DFT results

Crystal; Space group; Theory; Calculated lowest direct band-gap energy E_dir [eV]
AsTaO₄; Cmmm; GW (G0W0@PBE); 1.776